{"compound": "Hf4Zr2C3N3", "space_group": "Cm", "method": "DFT (LDA)", "near-Fermi-level density of states (DOS, window half-width ≈ 0.4 eV) [states/eV per atom]": 0.227}
{"compound": "YScNb2Se12", "system": "sheet", "method": "DFT-PBE", "near-Fermi-level density of states (DOS, window half-width ≈ 0.4 eV) [states/eV per atom]": 0.317, "ΔE_mix vs. isostructural 2D YNbSe6 and 2D ScNbSe6 [meV atom⁻¹]": 1.409}
{"compound": "CoNi3Al4", "space_group": "R-3m", "system": "Ru on the Co site (RuCo), 1 of 4 replaced", "method": "DFT-PBEsol", "near-Fermi-level density of states (DOS, window half-width ≈ 0.4 eV) [states/eV per atom]": 0.507}
{"compound": "BaTaO3", "space_group": "Pm-3m", "method": "DFT-PBEsol", "near-Fermi-level density of states (DOS, window half-width ≈ 0.4 eV) [states/eV per atom]": 0.227}
{"compound": "Mn3SeTe2", "space_group": "P-3m1", "system": "neutral Te-on-Se antisite, 24-atom cell", "method": "DFT-PBEsol", "near-Fermi-level density of states (DOS, window half-width ≈ 0.4 eV) [states/eV per atom]": 0.746, "spin polarization near the Fermi level [%]": -37.47, "net spin magnetization integrated over the cell [μ_B]": 50.23, "largest local magnetic moment (spin contribution) [μ_B]": 3.929}
{"compound": "PtPdTe2Se2", "space_group": "Pm", "system": "neutral Se-on-Pd antisite, 24-atom cell", "method": "DFT-PBEsol", "near-Fermi-level density of states (DOS, window half-width ≈ 0.4 eV) [states/eV per atom]": 0.384}
{"compound": "W4Ge3Si5", "space_group": "Amm2", "system": "Mo on the W site (MoW) (next to 2 Ge and 8 Si), 25% Mo substitution", "method": "DFT-PBE", "near-Fermi-level density of states (DOS, window half-width ≈ 0.4 eV) [states/eV per atom]": 0.169}
{"compound": "TiN (titanium nitride)", "space_group": "P63/mmc", "system": "O on the N site (ON), 1 of 18 replaced", "method": "DFT-PBE", "near-Fermi-level density of states (DOS, window half-width ≈ 0.4 eV) [states/eV per atom]": 0.385}
{"compound": "TiMoSe4", "space_group": "P-6m2", "method": "GFN1-xTB (tight binding)", "remark": "doubtful: it relaxed to a cell whose proportions differ from the given one's by over 8%", "near-Fermi-level density of states (DOS, window half-width ≈ 0.4 eV) [states/eV per atom]": 0.646}
{"compound": "YGa2", "space_group": "P6/mmm", "method": "optB86b-vdW", "near-Fermi-level density of states (DOS, window half-width ≈ 0.4 eV) [states/eV per atom]": 0.435}
{"compound": "Sn3Ge2Si", "space_group": "P3m1", "system": "As on the Si site (AsSi), 1 of 4 replaced", "method": "LAK", "near-Fermi-level density of states (DOS, window half-width ≈ 0.4 eV) [states/eV per atom]": 0.156}
{"compound": "Cr2MoWN4", "space_group": "Fmm2", "method": "DFT (LDA)", "remark": "doubtful", "near-Fermi-level density of states (DOS, window half-width ≈ 0.4 eV) [states/eV per atom]": 0.613, "formation energy referenced to the Pmm2 phases of CrWN2 and CrMoN2 [meV atom⁻¹]": -2.186}